At the PBEsol level, orthorhombic tridymite (silicon dioxide) in C222₁ (+3% uniaxial strain along [010]) (remark: doubtful) shows a hole effective mass (harmonic mean over directions) of 3.025 m0. According to GLLB-SC, tetragonal SnCaCl₄ in P4/nmm (at 2 GPa) has a hole effective mass (harmonic mean over directions) of 1.730 m0. At the PBE level, SrTiO3 in Amm2 (remark: doubtful) shows a hole effective mass (harmonic mean over directions) of 1.221 m0. According to PBEsol, cubic potassium hexabromostannate in Fm3̄m (remark: doubtful) has a hole effective mass (harmonic mean over directions) of 1.028 m0. At the PBEsol level, rhombohedral ScTlSSe in R3m shows a hole effective mass (harmonic mean over directions) of 0.253 m0. At the PBEsol level, orthorhombic PbHfSr₂O₆ in Pmm2 shows a hole effective mass (harmonic mean over directions) of 1.374 m0. At the PBE level, tetragonal YLaMgO₄ in I4mm (remark: doubtful) shows a hole effective mass (harmonic mean over directions) of 1.589 m0. At the LDA level, monoclinic ordered YScAl₀.₅In₀.₅N₃ in P2/m (-4.5% biaxial strain in the (001) plane) (remark: doubtful: the gap is so narrow that the bands may be inverted) shows a hole effective mass (harmonic mean over directions) of 0.451 m0. At the RPBE level, Mg2PCl in R3m (remark: doubtful) shows a hole effective mass (harmonic mean over directions) of 0.437 m0. According to PBEsol, B1 sodium hydride (+2.4% uniaxial strain along [001]) (remark: doubtful) has a hole effective mass (harmonic mean over directions) of 1.398 m0. According to PBE, tetragonal AlYLu₂O₆ in I4/m (remark: doubtful) has a hole effective mass (harmonic mean over directions) of 1.826 m0. At the TASK level, ZrS2 in P-3m1 (-0.5% biaxial strain in the (0001) plane) shows a hole effective mass (harmonic mean over directions) of 0.688 m0. At the PBE level, rhombohedral YScO₃ in R3̄c shows a hole effective mass (harmonic mean over directions) of 0.838 m0. At the PBE level, rocksalt barium selenide (at 0.5 GPa) shows a hole effective mass (harmonic mean over directions) of 0.476 m0. According to PBE+D4, monoclinic ordered In₀.₂₅Al₀.₇₅P₀.₂₅As₀.₇₅ in Pm has a hole effective mass (harmonic mean over directions) of 0.238 m0. According to WC, rocksalt strontium telluride in Fm3̄m has a hole effective mass (harmonic mean over directions) of 0.330 m0.